Computed values

* reaction Ni(dmap)2* → Ni(dmap)* + dmap* on Ni/Si-terminated NiSi(111), dmap: 1-dimethylamino-2-propoxide: RPBE//rev-vdW-DF2 (remark: this method puts whole depositions too far uphill) ΔE of reaction with adsorbates at infinite separation -3.35 eV
* C2H5 + O → CH3CH + OH reaction with all species adsorbed on Mo(321): r2SCAN+rVV10//rev-vdW-DF2 (remark: not checked against measurements) ΔE of reaction with adsorbates at infinite separation 0.73 eV
* bare Cu(111) surface, reaction Ru(tmm)(CO)3 → Ru(CO)3* + tmm* (Ru(tmm)(CO)3 = tricarbonyl(trimethylenemethane)ruthenium) at a full inhibitor layer of 2,2,6,6-tetramethyl-3,5-heptanedione (enol) (bound by Hthd → C11H19O2* + ½ H2; 1.3 per nm²), 1.48 nm² cell: r2SCAN+rVV10 (remark: not checked against measurements; the inhibitors move aside, over an unknown barrier) adsorbed-product state energy with respect to the isolated reactants -1.38 eV
* otherwise H-covered Ge(001)-2×1, strained by +1.5% in its plane, reaction Cl* + H* → HCl(g) (recombinative desorption) at the two atoms of one dimer (Ge-Cl and Ge-H), 2.64 nm² cell: r2SCAN+rVV10 (remark: not checked against measurements) energy of reaction to the separated products 2.12 eV
* amorphous SiO2 with 4.1 OH/nm², reaction [C4H10O3P]* + Mo(PhEt)2 → [C4H10O3P]Mo(PhEt)* + PhEt (Mo(PhEt)2 = bis(ethylbenzene)molybdenum) at a full inhibitor layer of butylphosphonic acid (bound by BuPO3H2 + OH* → PC4H10O3* + H2O; 3.4 per nm²), less one molecule per cell,, 1.45 nm² cell: rev-vdW-DF2//r2SCAN+rVV10 (remark: not checked against measurements; one patch of a glass that a learned potential made; the slab has a lower form) reaction energy from the separated reactants to the separated products 2.56 eV
* elementary step cyclo[CH2CH2CH2CH2CH2CH2CH2CH2]* → cyclo[CH2CH2CH2CH2CH2CH2CH2CH]* + H* on the Ru(0001) surface: RPBE//rev-vdW-DF2 (remark: not checked against measurements) ΔE of reaction with adsorbates at infinite separation 0.37 eV
* decomposition of adsorbed Ti(NH2)Cl2 to adsorbed TiCl2 and adsorbed NH2 on N/Ti-terminated TiN(100): rev-vdW-DF2 (remark: this method puts whole depositions too far uphill) ΔE of reaction with adsorbates at infinite separation 1.16 eV
* reaction IrCp(CO)2* + H* → Ir(CO)2* + CpH* on Al/Ir-terminated IrAl(110): RPBE//rev-vdW-DF2 (remark: this method puts whole depositions too far uphill) ΔE of reaction with adsorbates at infinite separation -0.26 eV
* the reaction HfHNCl* → HfNCl* + H* on Hf/N-terminated HfN(100): optB88-vdW//rev-vdW-DF2 (remark: this method puts whole depositions too far uphill; the program warned about an electronic state) ΔE of reaction with adsorbates at infinite separation 0.62 eV
* reaction Al(CH3)(Cp)* → Al(Cp)* + CH3* on Al-terminated Al3Ti(110): optB88-vdW//rev-vdW-DF2 (remark: this method puts whole depositions too far uphill) ΔE of reaction with adsorbates at infinite separation 0.07 eV
* amorphous InGaZnO4 with 6.9 OH/nm², reaction HfCl4 → HfCl3* + Cl*, 1.16 nm² cell: HSE06-D3(BJ)//r2SCAN+rVV10 (remark: not checked against measurements; one patch of a glass that a learned potential made; other bonds change too; the slab has a lower form) reaction energy with the products still adsorbed and the surface annealed, referenced to the separated reactants -3.18 eV
* amorphous Al2O3 with 7.2 OH per nm², reaction [C4H4N]* + MoCl5 → Cl* + [C4H4N]MoCl4 at a full inhibitor layer of pyrrole (bound by pyrrole + OH* → C4H4N* + H2O; 2.7 per nm²), less one molecule per cell,, 1.11 nm² cell: optB88-vdW//r2SCAN+rVV10 (remark: not checked against measurements; in the adsorbed product the ligand only bridges to the surface; one patch of a glass that a learned potential made; the slab has a lower form) adsorbed-product state energy with respect to the isolated reactants -1.16 eV
* surface reaction Mo(HF)NF4(ads) → MoNF4(ads) + HF(ads) on Mo/N-terminated β-Mo2N(001): r2SCAN+rVV10//rev-vdW-DF2 (remark: this method puts whole depositions too far uphill; may include the slab's own magnetism) ΔE of reaction with adsorbates at infinite separation -1.09 eV
* H-precovered 4H-SiC(0001) surface with bilayer steps, bare only where the reaction needs open sites, reaction SiHCl(g) → SiHCl* (addition to dangling bonds; the Si atom bridges the two sites) at an atom of a step's edge and a top atom bonded to it (bare C and bare Si), 2.62 nm² cell: HSE06-D3(BJ)//r2SCAN+rVV10 (remark: not checked against measurements) reaction energy ΔE, separated reactants → product -3.30 eV
* W(OH)F4 + H → WF4 + H2O reaction with all species adsorbed on W(110): rev-vdW-DF2 (remark: this method puts whole depositions too far uphill) ΔE of reaction with adsorbates at infinite separation 0.82 eV
* scission of surface-bound COH into surface-bound OH and a carbon adatom on the Si termination of CoSi2(111): optB88-vdW//rev-vdW-DF2 (remark: not checked against measurements; the surface itself rearranges) ΔE of reaction with adsorbates at infinite separation -0.18 eV